r²SCAN+rVV10 gives ZnSn3O4 (space group P4mm) a calculated E<sub>gap</sub> of 1.32 eV.